compound	symmetry	case	theory	remark	specific surface energy [J/m2]
WCrSi4	C2/m	(100) surface, 11.5 Å film	rev-vdW-DF2	doubtful: it includes the strain energy of another functional's geometry	2.60
Na5Cl4Br(11-20) surface	R-3m, no. 166	t_film = 4.0 Å	PET-OMat-S (machine-learned potential)	-	0.25
rock-salt SnSe	Fm-3m	(001) surface, 6.0 Å film	DFT (LDA)	doubtful: it includes the strain energy of another functional's geometry	0.22
L10 FePt(110) surface	P4/mmm, no. 123	t_film = 11.4 Å	EAM (force field)	-	2.68
Nb2AsP(100) surface	Imm2, no. 44	t_film = 10.0 Å	DFT-PBEsol	doubtful: it includes the strain energy of another functional's geometry	2.69
L12 HfAl3(111) surface	-	t_film = 11.7 Å	DFT-PBEsol	-	1.17
β-Ga2O3(100) surface	C2/m, no. 12	t_film = 11.9 Å	vdW-DF2	doubtful: it includes the strain energy of another functional's geometry	0.49
stranskiite (CuZn2As2O8)	-	(001) slab, t_film = 12.6 Å	PET-OMat-S+D3(BJ) (machine-learned potential)	-	0.46
PtPdSi2	Pmn21	(010) surface, 11.1 Å film	DFT-PBE	-	1.58
NbGeCSi(11-20) surface	P3m1, no. 156	t_film = 3.7 Å	PET-OMAD-S (machine-learned potential)	-	1.35
zinc-blende AlSb(110) surface	-	t_film = 11.0 Å	PET-OMat-S (machine-learned potential)	-	0.55
TiPtSiGe	Pmn21	(100) surface, 3.6 Å film	DFT-r2SCAN	doubtful: it includes the strain energy of another functional's geometry	1.38
cubic NiP2	Pa-3	(001) surface, 13.5 Å film	WC	doubtful: it includes the strain energy of another functional's geometry	1.40
GaB2As3(100) surface	Imm2, no. 44	t_film = 7.2 Å	DFT-r2SCAN	-	0.93
In3PAs2(100) surface	C2, no. 5	t_film = 18.9 Å	DFT-PBEsol	doubtful: it includes the strain energy of another functional's geometry	0.60
HfPdSi(001) surface	Pnma, no. 62	t_film = 7.6 Å	PET-MAD-S 1.6 (machine-learned potential)	-	2.54
LiNO2(010) surface	Imm2, no. 44	t_film = 12.9 Å	DFT-PBE	-	0.23
NiIn2(101) surface	I4/mcm, no. 140	t_film = 6.3 Å	DFT-PBE	-	0.69
WMo4C5(010) surface	Amm2, no. 38	t_film = 7.2 Å	MACE-MPA-0 (machine-learned potential)	-	3.30
FeAsS(010) surface	P21/c, no. 14	t_film = 14.0 Å	DFT-r2SCAN	doubtful: it includes the strain energy of another functional's geometry	1.30
Cd2PI	P3m1	(11-20) surface, 10.9 Å film	revTPSS	doubtful: it includes the strain energy of another functional's geometry	0.19
gamma′-Ni3Al(111) surface	Pm-3m, no. 221	t_film = 4.1 Å	DFT-r2SCAN	doubtful: it includes the strain energy of another functional's geometry	2.10
zinc-blende AlAs	F-43m	(110) surface, 4.0 Å film	PBE+D3(BJ)	doubtful: it includes the strain energy of another functional's geometry	0.81
CdCuGe(010) surface	Ima2, no. 46	t_film = 12.7 Å	DFT-PBE	doubtful: it includes the strain energy of another functional's geometry	0.42
ilmenite-type MgSnO3(0001) surface	-	t_film = 18.8 Å	DFT-PBE	doubtful: it includes the strain energy of another functional's geometry	0.86
delafossite CuInO2	R-3m	(11-20) surface, 8.4 Å film	SevenNet-0 (machine-learned potential)	-	0.74
AuIn2Sn2(001) surface	C2/m, no. 12	t_film = 6.4 Å	DFT-PBE	-	0.29
Ag2NiSn	P4/nmm	(100) surface, 6.3 Å film	PET-OMat-S (machine-learned potential)	-	0.85
TlBS3(010) surface	P21/c, no. 14	t_film = 11.8 Å	DFT-r2SCAN	-	0.09
Ru2P(111) surface	Fm-3m, no. 225	t_film = 6.3 Å	DFT-PBEsol	-	2.08
RbInTe2(101) surface	I4/mcm, no. 140	t_film = 11.3 Å	DFT (LDA)	doubtful: it includes the strain energy of another functional's geometry	0.38
NbWMoSi6(100) surface	Fmm2, no. 42	t_film = 9.1 Å	PET-OMat-S (machine-learned potential)	-	1.94